Computed values

scalar-relativistic r²SCAN run on an isolated pair of neutral Nb and Re atoms, lowest electronic state found, spin-unrestricted (remark: spin-contaminated, so the true ground state's may differ) finished: number of unpaired electrons (n_α − n_β) at r = 1.4 Å = 0.00, number of unpaired electrons (n_α − n_β) at r = 2 Å = 0.00
scalar-relativistic r²SCAN run on free pair of neutral selenium and indium atoms, lowest-energy state found, separate α and β spatial orbitals finished: number of unpaired electrons (n_α − n_β) at r = 1.4 Å = 1, number of unpaired electrons (n_α − n_β) at r = 1.5 Å = 1, number of unpaired electrons (n_α − n_β) at r = 1.6 Å = 1, number of unpaired electrons (n_α − n_β) at r = 1.8 Å = 1, number of unpaired electrons (n_α − n_β) at r = 2 Å = 1, number of unpaired electrons (n_α − n_β) at r = 2.2 Å = 1
scalar-relativistic r²SCAN run on free pair of neutral strontium and yttrium atoms, lowest-energy state found, separate α and β spatial orbitals finished: number of unpaired electrons (n_α − n_β) at r = 0.7 Å = 3, number of unpaired electrons (n_α − n_β) at r = 0.8 Å = 3, number of unpaired electrons (n_α − n_β) at r = 0.9 Å = 3, number of unpaired electrons (n_α − n_β) at r = 1 Å = 3, number of unpaired electrons (n_α − n_β) at r = 1.1 Å = 1, number of unpaired electrons (n_α − n_β) at r = 1.2 Å = 1
scalar-relativistic r²SCAN run on free pair of neutral neon and silicon atoms, lowest-energy state found, separate α and β spatial orbitals finished: number of unpaired electrons (n_α − n_β) at r = 0.8 Å = 2, number of unpaired electrons (n_α − n_β) at r = 0.9 Å = 2, number of unpaired electrons (n_α − n_β) at r = 1 Å = 2, number of unpaired electrons (n_α − n_β) at r = 1.1 Å = 2, number of unpaired electrons (n_α − n_β) at r = 1.2 Å = 2, number of unpaired electrons (n_α − n_β) at r = 1.3 Å = 2
scalar-relativistic r²SCAN run on free pair of neutral lithium and selenium atoms, lowest-energy state found, separate α and β spatial orbitals finished: number of unpaired electrons (n_α − n_β) at r = 1.4 Å = 1, number of unpaired electrons (n_α − n_β) at r = 1.5 Å = 1, number of unpaired electrons (n_α − n_β) at r = 1.6 Å = 1, number of unpaired electrons (n_α − n_β) at r = 1.8 Å = 1, number of unpaired electrons (n_α − n_β) at r = 2 Å = 1
scalar-relativistic LDA run on free pair of neutral hydrogen and zirconium atoms, lowest-energy state found, separate α and β spatial orbitals (remark: unlike r2SCAN's) finished: number of unpaired electrons (n_α − n_β) at r = 0.4 Å = 3, number of unpaired electrons (n_α − n_β) at r = 0.7 Å = 1, number of unpaired electrons (n_α − n_β) at r = 1.2 Å = 1, number of unpaired electrons (n_α − n_β) at r = 1.3 Å = 1, number of unpaired electrons (n_α − n_β) at r = 1.4 Å = 1, number of unpaired electrons (n_α − n_β) at r = 1.5 Å = 1
scalar-relativistic ωB97M-V run on an isolated pair of neutral Ca and Sc atoms, lowest electronic state found, spin-unrestricted (remark: unlike r2SCAN's) finished: number of unpaired electrons (n_α − n_β) at r = 0.3 Å = 1, number of unpaired electrons (n_α − n_β) at r = 1.8 Å = 1, number of unpaired electrons (n_α − n_β) at r = 2 Å = 1, number of unpaired electrons (n_α − n_β) at r = 2.6 Å = 3, number of unpaired electrons (n_α − n_β) at r = 2.8 Å = 3
scalar-relativistic LDA run on free pair of neutral zirconium and thallium atoms, lowest-energy state found, separate α and β spatial orbitals (remark: unlike r2SCAN's) finished: number of unpaired electrons (n_α − n_β) at r = 0.4 Å = 1, number of unpaired electrons (n_α − n_β) at r = 1.3 Å = 3, number of unpaired electrons (n_α − n_β) at r = 1.5 Å = 3, number of unpaired electrons (n_α − n_β) at r = 1.8 Å = 1, number of unpaired electrons (n_α − n_β) at r = 2 Å = 1, number of unpaired electrons (n_α − n_β) at r = 2.2 Å = 1